First-principles data

When the transition state for gas-phase ligand exchange between SiBr4 and SiH2I2 to give SiBr3I and SiH2BrI (on the singlet surface) is calculated with ωB97X-D3(BJ), the Si-Br distance (forming bond) is 2.52 Å and the MBO of the forming Si–Br bond is 0.66. We ran B3LYP-D4/C-PCM on the intermediate in the aqueous cleavage of the Si-Br bond of Si(SiH3)3-Br (a cluster model of silicon after a halogen's etch) by acid hydrolysis with H3O⁺ (6 further explicit waters, etchant at 1 mol/L, associative path; at this point: adduct) and found that its Si–Br_LG distance (LG: leaving group) is 2.855 Å, its silicon–oxygen distance in the new bond is 1.851 Å and its ∠(new ligand–central atom–leaving group) is 178 deg. When the gas-phase proton-transfer reaction SiBr4 + CH3C(O)OH → SiBr3OC(CH3)(O) + HBr is calculated with ωB97X-D3(BJ), the distance between the Si and Br atoms of the reacting bond in the first reactant is 2.18 Å, the Mayer's bond order for the reacting silicon-bromine bond in the first-listed reactant is 1.26, the Hirshfeld charge of Si in the first reactant is 0.25 e, the bond distance d(H–O) (reactant 2, reacting bond) is 0.97 Å and the MBO(H–O) for the reacting bond in the second reactant is 0.95. We ran ωB97X-D3(BJ) on the gas-phase proton-transfer reaction Si(OCH3)4 + HBr → SiBr(OCH3)3 + CH3OH and found that its length of the newly formed Si–Br bond in the first product is 2.23 Å, its Si-Br Mayer BO (bond formed, product 1) is 1.09, its q_Si (Hirshfeld, product 1) is 0.50 e, its newly formed H–O bond distance in product 2 is 0.96 Å and its Mayer bond order of the second product's new hydrogen–oxygen bond is 0.98. We ran ωB97X-D3(BJ) on the gas-phase protolysis SiBr3OCH3 + CH3OH → SiBr2(OCH3)2 + HBr and found that its distance between the Si and Br atoms of the reacting bond in the first reactant is 2.19 Å, its Mayer's bond order for the reacting silicon-bromine bond in the first-listed reactant is 1.21, its Hirshfeld charge of Si in the first reactant is 0.34 e, its bond distance d(H–O) (reactant 2, reacting bond) is 0.96 Å and its MBO(H–O) for the reacting bond in the second reactant is 0.98.